DFT results

r2SCAN gives Y5Nb2O12 (space group C2/m) a bulk over shear modulus of 2.22, a longitudinal sound speed of 6.95 km/s, a transverse sound speed of 3.68 km/s, a mean sound speed of 4.12 km/s, a Debye temperature of 516 K and a minimum lattice thermal conductivity of 1.4 W/(m K). r2SCAN gives orthorhombic Y3FeB7 (space group Cmcm, no. 63) (remark: metallic, and in good metals electrons carry most of the heat) a bulk over shear modulus of 1.13, a longitudinal sound speed of 8.34 km/s, a transverse sound speed of 5.31 km/s, a mean sound speed of 5.84 km/s, a Debye temperature of 774 K and a minimum lattice thermal conductivity of 2.1 W/(m K).